RPBE ΔSCF on r2SCAN+rVV10 geometries gives a surface Ru atom (bonded to 4 H and 9 Ru; 0.1 Å above the adsorbate-free surface's top heavy atom) beside intact adsorbed O2 on H-covered Ru(0001) (θ = 1 ML, fcc sites) (coverage = 0.99/nm2) (remark: at best metastable, as a reacted form is lower; a bond of the surface opens) a core-level Ru 3d5/2 binding energy (from the Fermi level, calibrated to one measured line) of 279.97 eV and a core-level Ru 3d5/2 binding-energy shift (relative to the substrate's own line) of -0.03 eV. RPBE ΔSCF on r2SCAN+rVV10 geometries gives a surface Ru atom (bonded to 6 Al and 4 Ru, and to N of the adsorbate; 0.2 Å above the adsorbate-free surface's top heavy atom) beside intact adsorbed HNEt2 on bare (110) face of RuAl (coverage = 1.00/nm2) (remark: its lab check passed, but had no case like this; its calibration, in a metal, may not carry over) a core-level Ru 3d5/2 binding energy (from the Fermi level, calibrated to one measured line) of 278.85 eV.